Calculated properties

(100) Al5W2 surface [P4/mbm, tetragonal], 13.7 Å thick by EAM (force field) => surface formation energy 1.33 J/m²
Ba2ScP2 [C2/c] by OFR2 => average DOS within approximately ±0.4 eV of the Fermi level 0.617 states/eV per atom
(100) Ag8Au surface [I4/mmm, tetragonal], 17.2 Å thick by DFT (PBEsol) => work function Φ 4.33 eV
LaRh6SbSi3 [P-6m2, hexagonal], neutral silicon monovacancy (V_{Si}), 33-site supercell, all Δμ = 0 relative to the elemental phases by PET-OMat-S (machine-learned potential) => defect formation energy 3.18 eV
orthorhombic perovskite zinc metagermanate, silicon substituting for germanium (Si_{Ge}), site fraction 1/8 by mBEEF (remark: doubtful: it includes the strain energy of another functional's geometry) => substitution energy E_sub -2.66 eV
Au2CuTa [P4/mmm, tetragonal] by EAM (force field) (remark: doubtful: it relaxed to a cell whose proportions differ from the given one's by over 8%) => G_Hill 20.52 GPa, Hill Young's modulus E_H 58.31 GPa, C11 123.7 GPa, C12 120.1 GPa, C13 137.2 GPa, C33 175.5 GPa
TiZnGa [P63/mmc] by DFT-LDA => average DOS within approximately ±0.4 eV of the Fermi level 0.495 states/eV per atom
Pt3S7SeSn [Cm, monoclinic] by rVV10 => E_form -0.45 eV/atom
Sn2Ta5V [P-4m2, tetragonal], niobium substituting for vanadium (Nb_{V}), site fraction 1/4 by PET-MAD-S 1.6 (machine-learned potential) => substitution energy E_sub -0.31 eV
AuCu3-type Pb3U [Pm-3m, cubic], neutral uranium monovacancy (V_{U}), simulation box of 32 atoms by r2SCAN meta-GGA (remark: not the ground state) => average DOS within approximately ±0.4 eV of the Fermi level 0.748 states/eV per atom, spin polarisation near the Fermi level 31.38 %, net μ_spin per cell 21.02 μB, largest single-site spin moment (m_max) 2.820 μB
(110) HgSb2 surface [I41/amd, tetragonal], 8.2 Å thick by HSE12s => theoretical minimum direct energy gap 0.829 eV
AuPdTi6 [Pm-3, cubic], neutral palladium monovacancy (V_{Pd}), simulation box of 32 atoms by HSEsol => average DOS within approximately ±0.4 eV of the Fermi level 0.713 states/eV per atom